Computed values

Crystal & Case & Functional & Remark & Result \\
\hline
Si(100)-(2×1):F with one F per dimer atom & etch step F2(g) → F (on a further Si) + F (on the site's own Si), with the surface's Si-Si (the named bond) parted (the first reaction of F2 near the Si-Si back bond of (*O)(*Si)(*SiF)SiF; O inserted in one of its back bonds), 1.18 nm² cell & HSE06-D3(BJ)//r2SCAN+rVV10 & not checked against measurements & E$_{ads}$ = E(surface + reactant) − E(surface) − E(reactant) -0.03 eV; E$_{rxn}$ (product minus isolated reactants) -6.05 eV \\
bare α-Al2O3(0001) & reaction SiH(NMe2)3 → SiH(NMe2)2* + NMe2* (dissociative adsorption), 1.37 nm² cell & RPBE//r2SCAN+rVV10 & not checked against measurements & E(pre-reaction complex) − E(surface) − E(gas-phase reactant) -0.27 eV; energy of reaction from the separated reactants to the product, minimized over the sites tried -0.91 eV \\
bare anatase TiO2(001) & etch step *TiCl + HCl(g) → *TiCl-Cl + H (on 1 O) (HCl splitting its H-Cl bond; once the site has reacted with 1 HCl), 1.28 nm² cell & HSE06-D3(BJ)//r2SCAN+rVV10 & not checked against measurements; the surface is metastable, as it has a lower form & E$_{ads}$ of the reactant prior to reaction (more negative = stronger binding) -0.42 eV \\
InAs(001)-β2(2×4), clean & reaction Al(CH3)3(g) → Al(CH3)2* + CH3* (dissociative adsorption) at the two atoms of one dimer (bare As and bare As), the dimer is a top one, 2.96 nm² cell & rev-vdW-DF2//r2SCAN+rVV10 & not checked against measurements & adsorption energy before reaction, E(adsorbed) − E(separated) -0.72 eV; energy change on going from the separated reactants to the product -0.06 eV; energy change from the separated reactants to the product, at the best site located -0.63 eV \\
clean GaN(10-10) surface with one substitutional scandium atom at the nearest like top-layer site not directly bonded to the reacting site & reaction Ga(CH3)3(g) → Ga(CH3)2* + CH3* (dissociative adsorption; Ga(CH3)2 goes to the N atom and CH3 to the Ga atom) at two bonded surface atoms (bare Ga and bare N), 1.32 nm² cell & ωB97M-V//r2SCAN+rVV10 & not checked against measurements & adsorption energy before reaction, E(adsorbed) − E(separated) -2.12 eV; energy change on going from the separated reactants to the product -2.66 eV \\
OH-terminated α-cristobalite SiO$_2$(101), 4.9 single SiOH/nm² & reaction O-Zr(MeCp)2(OMe)* + O3 → O-Zr(MeCp)(OMe)(MeCpO3)* (oxidant's insertion; following O-H* + Zr(MeCp)2Me(OMe) → O-Zr(MeCp)2(OMe)* + CH4; the grafted Zr is bonded to one O of the surface), 1.63 nm² cell & HSE06-D3(BJ)//r2SCAN+rVV10 & not checked against measurements & adsorption energy before reaction, E(adsorbed) − E(separated) -0.51 eV; energy change on going from the separated reactants to the product -1.05 eV; energy change from the separated reactants to the product, at the best site located -1.24 eV \\
Ge(111) surface with each topmost Ge atom bonded to one H atom & etch step (*Ge)Si(OH)3 + H2O(g) → *GeH + Si(OH)4(g) (H2O breaking the last Si-Ge back bond), 1.25 nm² cell & RPBE//r2SCAN+rVV10 & not checked against measurements & E$_{ads}$ = E(surface + reactant) − E(surface) − E(reactant) -0.19 eV; E(separated products) − E(separated reactants) -0.90 eV; ΔE (separated reactants → adsorbed products) -0.73 eV; desorption energy E$_{des}$ of the volatile product -0.16 eV \\
bare (110) facet of GaSb & etch step *Ga + *SbH2 + HF(g) → *Ga-F + SbH3(g) (HF turning SbH2 into SbH3; once the site has reacted with 2 HF), 1.58 nm² cell & ωB97M-V//r2SCAN+rVV10 & not checked against measurements; the reference surface relaxed to a lower form & E$_{ads}$ of the reactant prior to reaction (more negative = stronger binding) -0.47 eV; E$_{rxn}$, isolated reactants to isolated products 1.13 eV; ΔE$_{rxn}$ (separated reactants → adsorbed products, before desorption) 0.25 eV \\
non-crystalline Si$_2$N$_2$O with functional groups at areal densities of 1.7 nm⁻² (NH$_2$), 3.4 nm⁻² (OH) and 3.4 nm⁻² (NH) & etch step (*NH)(*O)Si(OH)2 + H2O(g) → (*O)Si(OH)3 + *NH2 (H2O breaking the Si-N back bond; once the site has reacted with 1 H2O), at the Si that starts bonded to O at 1.62, O at 1.63, O at 1.66 and N at 1.71 Å, whose 1.71 Å bond breaks, 1.18 nm² cell & HSE06-D3(BJ)//r2SCAN+rVV10 & not checked against measurements; one patch of a glass that a learned potential made; one site of one small amorphous model; the surface is metastable, as it has a lower form & E$_{ads}$ = E(surface + reactant) − E(surface) − E(reactant) -0.73 eV; relative energy of the product at the best site found (separated reactants as zero) 0.82 eV \\
β-Si$_3$N$_4$(0001) functionalized with 6.0 NH$_2$ and 6.0 NH per square nanometer & reaction Si-N-H* + WF6 → Si-N-WF5* + HF (next cycle's ligand exchange; following N-H* + SiCl4 → N-SiCl3* + HCl and then N-SiCl3* + NH3 → N-SiCl2(NH2)* + HCl and then N-SiCl2(NH2)* + NH3 → N-SiCl(NH2)2* + HCl and then N-SiCl(NH2)2* + NH3 → N-Si(NH2)3* + HCl; the grafted Si is bonded to one NH of the surface), 1.50 nm² cell & HSE06-D3(BJ)//r2SCAN+rVV10 with a ωB97M-V cluster correction & not checked against measurements & E(pre-reaction complex) − E(surface) − E(gas-phase reactant) -1.13 eV; E(separated products) − E(separated reactants) -0.05 eV; energy of the adsorbed products relative to the separated reactants, prior to desorption -0.45 eV; E$_{des}$ of the gas-phase product 0.40 eV \\
hydroxylated m-HfO$_2$(001) slab carrying 7.6 bridging OH groups per square nanometre & reaction O-H* + BCl3 → O-BCl2* + HCl (first ligand exchange), 1.06 nm² cell & rev-vdW-DF2//r2SCAN+rVV10 & not checked against measurements & E(pre-reaction complex) − E(surface) − E(gas-phase reactant) -1.81 eV; E(separated products) − E(separated reactants) -1.51 eV; energy of the adsorbed products relative to the separated reactants, prior to desorption -1.98 eV; E$_{des}$ of the gas-phase product 0.47 eV \\
bare m-ZrO$_2$(-111) surface & ligand transfer O* + BF3 → O-BF2* + F*, which hands F to a top Zr atom (originally bonded to 6 O), 1.33 nm² cell & ωB97M-V//r2SCAN+rVV10 & not checked against measurements & E$_{ads}$ of the reactant prior to reaction (more negative = stronger binding) -2.54 eV \\